{"compound": "Zr12AlGaO2", "space_group": "R-3", "system": "+1.5% biaxial strain in the (0001) plane, other dimensions held", "method": "SevenNet-l3i5 (machine-learned potential)", "energy relative to the unstrained cell [meV/atom]": 6.690, "mean in-plane stress, positive in tension [GPa]": 3.439}
{"compound": "VPt4Si5", "space_group": "P3m1, #156", "method": "r2SCAN meta-GGA", "lattice constant a [Å]": 3.933, "lattice constant c [Å]": 12.02, "density [g/cm³]": 10.02, "mean distance to the nearest neighbour [Å]": 2.449}
{"compound": "Sn2CdO2I2", "space_group": "C2/m, #12", "method": "r2SCAN+rVV10", "electron effective mass [m_e]": 0.36}
{"compound": "Ag2ZrCl6", "space_group": "R-3", "method": "PET-MAD-S 1.6+D3(BJ) (machine-learned potential)", "shear modulus (Hill average) [GPa]": 6.98, "Young's modulus (Hill average) [GPa]": 18.85, "elastic constant C11 [GPa]": 30.66, "elastic constant C12 [GPa]": 18.28, "elastic constant C13 [GPa]": 14.68, "elastic constant C33 [GPa]": 33.29}